[optB88-vdW] Pb3Ge5 (Pmm2): formation energy per atom = 0.18 eV atom⁻¹
[DFT (r2SCAN)] Na3SrCa2AsSb2 (Amm2, no. 38): formation energy per atom = -1.00 eV atom⁻¹
[r²SCAN-L] Zn5STe4 (R3m) (remark: doubtful: it includes the strain energy of another functional's geometry): formation energy per atom = -0.58 eV atom⁻¹
[WC] ScInGaN3 (P3m1, no. 156): formation energy per atom = -0.64 eV atom⁻¹